DFT results

unsupported (001) nanosheet comprising 6 cationic layers of antipolar Pbca-HfO2, each surface loses 2 O per 52 Å² cell and gains 2 F per O lost, hkl referred to a 10.0 × 5.2 × 5.0 Å cell by one-shot HSE06 on r2SCAN+rVV10 orbitals and geometries (remark: not checked against measurements; the k-mesh can miss a band edge) → electron affinity (from the bulk band edge, mean of both faces) 3.73 eV
unsupported 2-cation-layer (100) slab cleaved from ferroelectric o-ZrO2 (Pca21), polar axis along c, 2 H2O adsorbed on each surface per 26 Å² cell by one-shot HSE06 on r2SCAN+rVV10 orbitals and geometries (remark: not checked against measurements; sensitive to the arrangement of H; the k-mesh can miss a band edge) → electron affinity (from the bulk band edge, mean of both faces) 1.28 eV